{"formula": "Zr3Ta2Ge3", "sg": "P63/mcm, No. 193", "xc": "DFT-r2SCAN", "magnitude of the Ta quadrupole coupling constant [MHz]": 1272, "highest-frequency Ta NQR line [MHz]": 273, "germanium electric field gradient (Vzz) [×10²¹ V/m²]": 5.87, "Ge-site field-gradient asymmetry parameter": 0.13, "magnitude of the Ge quadrupole coupling constant [MHz]": 27.8, "highest-frequency Ge NQR line [MHz]": 4.63}
{"formula": "Sr2Pd4InGe3", "sg": "P-4m2, No. 115", "xc": "DFT-r2SCAN", "magnitude of the In quadrupole coupling constant [MHz]": 126, "highest-frequency In NQR line [MHz]": 21.0}
{"formula": "RbCeScCl6", "sg": "C2/c, No. 15", "xc": "r2SCAN+U", "magnitude of the Sc quadrupole coupling constant [MHz]": 17.9, "highest-frequency Sc NQR line [MHz]": 3.83}
{"formula": "BaCa3Zn", "sg": "P21/m", "xc": "DFT-r2SCAN", "magnitude of the Zn quadrupole coupling constant [MHz]": 3.11, "highest-frequency Zn NQR line [MHz]": 0.922}